{"formula": "θ-MnN", "sg": "No. 139", "xc": "SCAN", "DOS within ~0.4 eV of E_F [states/eV per atom]": 0.302, "largest on-site spin moment [μ_B]": 3.580, "lab value": "MnN (θ, tetragonally distorted rocksalt, I4/mmm): ordered moment 3.3 μB (for Mn, 298 K, neutron powder diffraction)"}
{"formula": "trigonal CrHfAs2", "sg": "No. 164", "case": "biaxially strained by +2% in the (0001) plane", "xc": "HSEsol", "DOS within ~0.4 eV of E_F [states/eV per atom]": 0.349, "largest on-site spin moment [μ_B]": 3.333, "energy difference ΔE with respect to the unstrained lattice [meV/atom]": 8.649, "mean in-plane stress (negative in compression) [GPa]": 3.793}
{"formula": "monoclinic NiCu5", "sg": "No. 12", "xc": "r2SCAN+rVV10", "DOS within ~0.4 eV of E_F [states/eV per atom]": 0.425}
{"formula": "tetragonal TaMn2Ga", "sg": "No. 123", "xc": "DFT (r2SCAN)", "DOS within ~0.4 eV of E_F [states/eV per atom]": 0.622, "DOS spin polarization near E_F [%]": -10.20, "largest on-site spin moment [μ_B]": 2.132}
{"formula": "orthorhombic PtPd2Zn", "sg": "No. 47", "case": "constrained to the PtPd2Al lattice", "xc": "HISS", "DOS within ~0.4 eV of E_F [states/eV per atom]": 0.559}
{"formula": "LaAu2Cd2", "sg": "Fmmm", "xc": "DFT (PBEsol)", "DOS within ~0.4 eV of E_F [states/eV per atom]": 0.509, "Γ-point frequency of the computational cell's topmost phonon branch [cm-1]": 170.4}
{"formula": "AlB2-type MnB2", "case": "uniaxially strained by +0.75% along [1-100]", "xc": "DFT (r2SCAN)", "DOS within ~0.4 eV of E_F [states/eV per atom]": 0.142, "Γ-point frequency of the computational cell's topmost phonon branch [cm-1]": 901.8, "largest on-site spin moment [μ_B]": 3.006, "energy difference ΔE with respect to the unstrained lattice [meV/atom]": 0.722, "σ (uniaxial, tension positive) [GPa]": 3.876, "lab value": "unstrained MnB2 (P6/mmm): ordered moment 2.6 μB (for Mn, 77 K)"}
{"formula": "orthorhombic MgRuO4", "sg": "No. 30", "case": "biaxially strained by +1.6% in the (001) plane", "xc": "r2SCAN-L", "DOS within ~0.4 eV of E_F [states/eV per atom]": 0.665, "energy difference ΔE with respect to the unstrained lattice [meV/atom]": 3.638, "mean in-plane stress (negative in compression) [GPa]": 3.670}
{"formula": "orthorhombic BiSe2", "sg": "No. 72", "xc": "DFT (PBEsol)", "DOS within ~0.4 eV of E_F [states/eV per atom]": 0.273}
{"formula": "VTaGe4", "sg": "P-1", "xc": "DFT (r2SCAN)", "DOS within ~0.4 eV of E_F [states/eV per atom]": 0.360}
{"formula": "orthorhombic VTiMo2Te8", "sg": "No. 25", "xc": "DFT-LDA", "DOS within ~0.4 eV of E_F [states/eV per atom]": 0.724, "DOS spin polarization near E_F [%]": -1.48, "largest on-site spin moment [μ_B]": 0.159}
{"formula": "Pt2CuAl3", "sg": "P4/mmm", "xc": "LAK", "DOS within ~0.4 eV of E_F [states/eV per atom]": 0.269}